Simulation summary

hexagonal Sr₂BN₂I (#187) / r2SCAN+rVV10 / ΔEf -1.5 eV per atom
Rh3Ge (Pm-3m) / DFT-r2SCAN / theoretical density 11.44 g/cm3 / energy relative to competing phases 148 meV/atom / atomization energy per atom 5.25 eV per atom / DOS at EF 1.18 per eV per atom
tetragonal La₃MnN₅ (#140) / DFT-r2SCAN / magnetization M 0.1 μ_B/atom
cubic cesium manganese chloride / DFT-PBE / theoretical density 3.62 g/cm3 / energy relative to competing phases 32 meV/atom / atomization energy per atom 3.30 eV per atom; vs experiment: CsMnCl3 (CsMnCl3 I (rhombohedral, 9-layer), R-3m): density = 3.48 g/cm³ (immersion)
orthorhombic MnNbF₈ (#65) / r2SCAN+U+rVV10 / mean atomic volume 12 Å³/atom
monoclinic WRu₃Ga₂ (#12), NM calculation / DFT-r2SCAN / calculated band gap 0.0 eV
rhombohedral Ni₂Mn₃O₈ (#166) / DFT-HSE06 / Eg^HSE06 3.13 eV
tetragonal AgGaSi₂P₄ (#82) / DFT-r2SCAN / high-frequency dielectric constant ε∞ (r2SCAN) 11.22
tetragonal SmPt₂In₇ (#139) / DFT-r2SCAN / ΔEf -0.6 eV per atom
cubic Nb₃Ni₉Al₄ (#221) / DFT-PBE / magnetization M 0.0 μ_B/atom
tetragonal Pa₂Rh₂Sn (#127) / DFT-r2SCAN / ΔEf -0.9 eV per atom
tetragonal K₂AgZnF₆ (#87) / r2SCAN+rVV10 / max. atomic moment 0.54 μB / magnetization 0.00 T / lowest energy among non-FM spin configurations, referenced to FM -5 meV per magnetic atom